| Crystal | Case | Theory | Remark | Result |
|---|---|---|---|---|
| Ru(0001) surface reaction step RuF5(s) + AlH2(s) → RuF4(s) + AlH2F(s), with (s) denoting an adsorbed surface species | - | harmonic transition-state theory on r2SCAN+rVV10//rev-vdW-DF2 | the same calculation in rev-vdW-DF2 missed its lab check on barriers; further bonds break past the saddle | log10 of the forward rate constant in s⁻¹ at 200 °C, per site at unit coverages 11.1; log10 of the forward rate constant in s⁻¹ at 300 °C, per site at unit coverages 11.3; log10 of the forward rate constant in s⁻¹ at 400 °C, per site at unit coverages 11.4; base-10 logarithm of the per-site reverse rate constant in s⁻¹ at 300 °C and unit coverages -9.3 |
| the reaction C2H2* → 2 CH* on Ir(111) precovered with 23.3 B per nm² | 1.03 nm² cell | harmonic transition-state theory on r2SCAN+rVV10//rev-vdW-DF2 | the same calculation in rev-vdW-DF2 missed its lab check on clean surfaces' barriers; the surface itself rearranges; the layer rearranges into a higher form than its reference, and a lower one may exist; the saddle has no imaginary mode on a rigid slab; the search may have missed a lower arrangement of the layer | log10 of the rate constant of the forward reaction in s⁻¹ at 200 °C -3.1; log10 of the rate constant of the forward reaction in s⁻¹ at 300 °C -0.2; log10 of the rate constant of the forward reaction in s⁻¹ at 400 °C 1.8 |
| SiHF2* → SiF2* + H* on Rh(211) | - | harmonic transition-state theory on r2SCAN+rVV10//rev-vdW-DF2 | the same calculation in rev-vdW-DF2 missed its lab check on barriers; the saddle is mainly another motion than the bond's breaking; the slab's lower magnetic state isn't used | log10 of the rate constant of the forward reaction in s⁻¹ at 200 °C 11.9; log10 of the rate constant of the forward reaction in s⁻¹ at 300 °C 11.9; log10 of the rate constant of the forward reaction in s⁻¹ at 400 °C 12.0; base-10 logarithm of the per-site reverse rate constant in s⁻¹ at 300 °C and unit coverages -0.5 |
| the reaction CHC(C)O* → CC(C)O* + H* on Mo(111) | - | harmonic transition-state theory on RPBE//rev-vdW-DF2 | - | log10 of the rate constant of the forward reaction in s⁻¹ at 200 °C -0.3; log10 of the rate constant of the forward reaction in s⁻¹ at 300 °C 2.0; log10 of the rate constant of the forward reaction in s⁻¹ at 400 °C 3.7; base-10 logarithm of the per-site reverse rate constant in s⁻¹ at 300 °C and unit coverages 5.0 |
| formation of Mo(NH3)(CO)* and CO* from Mo(NH3)(CO)2* on the Mo/N-terminated (001) facet of β-phase Mo2N | - | harmonic transition-state theory on r2SCAN+rVV10//rev-vdW-DF2 | the same calculation in rev-vdW-DF2 missed its lab check on barriers; the surface itself rearranges; no saddle, as the path falls straight to the products | log10 of the rate constant of the forward reaction in s⁻¹ at 200 °C 3.1; log10 of the rate constant of the forward reaction in s⁻¹ at 300 °C 4.9; log10 of the rate constant of the forward reaction in s⁻¹ at 400 °C 6.2 |
| decomposition of adsorbed MoOI2 to adsorbed MoI2 and adsorbed O on the silicon-terminated (10-11) face of hexagonal MoSi2 | - | harmonic transition-state theory on r2SCAN+rVV10//rev-vdW-DF2 | the same calculation in rev-vdW-DF2 missed its lab check on barriers | log10 of the rate constant of the forward reaction in s⁻¹ at 200 °C 4.1; log10 of the rate constant of the forward reaction in s⁻¹ at 300 °C 5.6; log10 of the rate constant of the forward reaction in s⁻¹ at 400 °C 6.7; base-10 logarithm of the per-site reverse rate constant in s⁻¹ at 300 °C and unit coverages 6.3 |
| splitting of chemisorbed SiBrCl into adsorbed SiCl and a bromine adatom on Si-terminated WSi2(112) with the tetragonal structure | - | harmonic transition-state theory on optB88-vdW//rev-vdW-DF2 | the same calculation in rev-vdW-DF2 missed its lab check on barriers | log10 of the rate constant of the forward reaction in s⁻¹ at 200 °C 10.3; log10 of the rate constant of the forward reaction in s⁻¹ at 300 °C 10.7; log10 of the rate constant of the forward reaction in s⁻¹ at 400 °C 10.9; base-10 logarithm of the per-site reverse rate constant in s⁻¹ at 300 °C and unit coverages 8.2 |
| the reaction AlH(CH3)2* + CuCl* → AlH(CH3)2Cl* + Cu* on Al-terminated θ-CuAl2(001) | - | harmonic transition-state theory on optB88-vdW//rev-vdW-DF2 | the same calculation in rev-vdW-DF2 missed its lab check on barriers; no saddle, as the path falls straight to the products | log10 of the forward rate constant in s⁻¹ at 200 °C, per site at unit coverages 8.2; log10 of the forward rate constant in s⁻¹ at 300 °C, per site at unit coverages 8.8; log10 of the forward rate constant in s⁻¹ at 400 °C, per site at unit coverages 9.2 |